formula & space group & system & experimental value & method & theoretical Eg (direct) [eV] \\
\hline
BeO & P42/mnm & -1.2% biaxial strain in the (001) plane & unstrained BeO (wurtzite, P63mc): band gap 10.63 eV (77 K, direct) & DD-PBE0 & 10.87 \\
CaMgBiBr & R-3m & - & - & HSE06+D3 & 2.019 \\
CaMgSbH & P4/nmm & - & - & mBJ & 1.579 \\
Mg₃CdO₄ (magnesium cadmium oxide) & Pmm2 & - & - & optB86b-vdW & 2.200 \\
KNa₂Au₃SbP & R3m & -1.6% biaxial strain in the (0001) plane & - & SOGGA11-X & 2.197 \\
V-Pt-Ga compound VPtGa & F4̄3m & on the lattice of TaPtGa & - & DFT-LDA & 0.240 \\
Mg2CdZn2O5 & I-4m2 & - & - & DFT-LDA & 1.002 \\
CsRbSe (cesium rubidium selenide) & F4̄3m & on the lattice of CsRbTe & - & HSE06 hybrid DFT & 2.514 \\